Q: What does r²SCAN give for the interface between Ga0.5Ge0.5O1.5N0.17 and 4H-SiC (remark: a learned potential made the glass)?
A: The insulator density is 4.150 g/cm³.

Q: What does r²SCAN give for ZrZn/AlGaN2(000-1)?
A: The interface energy is -0.59 J/m².

Task: estimate the r²SCAN result for Ti3Pt5/Ga2AsSb(001).
Answer: interface energy 0.83 J/m²

Q: What does r2SCAN+rVV10 give for P4/mmm TiAlN2(001) [rock salt (100)] on I4/mcm Fe2B(101)?
A: The work of separation is 3.13 J/m², the shortest distance across is 2.01 Å and the contact potential is -2.61 eV.